{"compound": "Ti4C3", "space_group": "No. 12", "method": "r²SCAN, from the Fermi surface", "average plasma frequency [eV]": 3.52}
{"compound": "Mo2P", "space_group": "P21/m", "method": "r²SCAN, from the Fermi surface", "average plasma frequency [eV]": 3.79}
{"compound": "ordered Mg0.75Hg0.25", "space_group": "No. 221", "method": "r²SCAN, from the Fermi surface", "average plasma frequency [eV]": 7.81}
{"compound": "Li2In3Sn3", "space_group": "No. 119", "method": "r²SCAN, from the Fermi surface", "average plasma frequency [eV]": 3.67}
{"compound": "La2AlBr3", "space_group": "No. 164", "method": "r²SCAN, from the Fermi surface", "average plasma frequency [eV]": 2.11}
{"compound": "HfTa3N4", "space_group": "P-6m2", "method": "r²SCAN, from the Fermi surface", "average plasma frequency [eV]": 3.61}
{"compound": "Li3Ga3Ge", "space_group": "No. 115", "method": "r²SCAN, from the Fermi surface", "average plasma frequency [eV]": 1.73}
{"compound": "MgCu4P2", "space_group": "No. 136", "method": "r²SCAN, from the Fermi surface", "average plasma frequency [eV]": 3.12}
{"compound": "Hf3TaC4", "space_group": "No. 221", "method": "r²SCAN, from the Fermi surface", "average plasma frequency [eV]": 5.33}
{"compound": "L12 TiPd3", "method": "r²SCAN, from the Fermi surface", "average plasma frequency [eV]": 2.63}
{"compound": "Hf4TiAl3C7", "space_group": "P3m1", "method": "r²SCAN, from the Fermi surface", "average plasma frequency [eV]": 2.90}
{"compound": "Zn4Si", "space_group": "No. 166", "method": "r²SCAN, from the Fermi surface", "average plasma frequency [eV]": 9.39}
{"compound": "HfBeGa2", "space_group": "No. 123", "method": "r²SCAN, from the Fermi surface", "average plasma frequency [eV]": 6.37}
{"compound": "Ba4ScNb3O12", "space_group": "Im-3m", "method": "r²SCAN, from the Fermi surface", "average plasma frequency [eV]": 3.05}
{"compound": "Cu5Si3", "space_group": "No. 193", "method": "r²SCAN, from the Fermi surface", "average plasma frequency [eV]": 4.53}
{"compound": "Hf2AlN MAX phase", "method": "r²SCAN, from the Fermi surface", "average plasma frequency [eV]": 4.33}
{"compound": "SrCaAlGeO6", "space_group": "No. 216", "method": "r²SCAN+rVV10, from the Fermi surface", "average plasma frequency [eV]": 2.47}
{"compound": "Cu4Zn3Al", "space_group": "Im-3m", "method": "r²SCAN, from the Fermi surface", "average plasma frequency [eV]": 8.32}
{"compound": "Pt2ZnGa2", "space_group": "P-3m1", "method": "r²SCAN, from the Fermi surface", "average plasma frequency [eV]": 6.64}
{"compound": "YGa2", "space_group": "No. 191", "method": "r²SCAN, from the Fermi surface", "average plasma frequency [eV]": 4.78}
{"compound": "Y3SbTe2", "space_group": "No. 71", "method": "r²SCAN+rVV10, from the Fermi surface", "average plasma frequency [eV]": 4.70}
{"compound": "InSb2Se", "space_group": "No. 12", "method": "r²SCAN, from the Fermi surface", "average plasma frequency [eV]": 2.41}
{"compound": "PtAu3H", "space_group": "No. 156", "method": "r²SCAN, from the Fermi surface", "average plasma frequency [eV]": 7.84}
{"compound": "KTi6Bi2", "space_group": "P4/mmm", "method": "r²SCAN, from the Fermi surface", "average plasma frequency [eV]": 2.03}